Calculated properties

According to LDA, an indium-on-tin substitution in rhombohedral SnSi7 (R3m) (1 in 4) (remark: doubtful: the moment doesn't fit the electron count, so bands are partly filled on this k-mesh) has a calculated HOMO-LUMO gap of 0.000 eV.
At the PBE level, an indium-on-silicon substitution (site 2 of 4) in trigonal SiGe (P3m1) (1 in 16) shows a calculated HOMO-LUMO gap of 0.000 eV.
At the PBEsol level, a neutral selenium monovacancy (site 2 of 3) in trigonal Ga4TeSe3 (P3m1) (32-atom cell) shows a calculated HOMO-LUMO gap of 0.049 eV.
According to PBE, a cadmium-on-copper substitution in monoclinic GaCuSSe (Cc) (under +0.75% of biaxial strain in the (001) plane ({001} on the underlying tetragonal axes), 25% Cd) has a calculated HOMO-LUMO gap of 0.000 eV.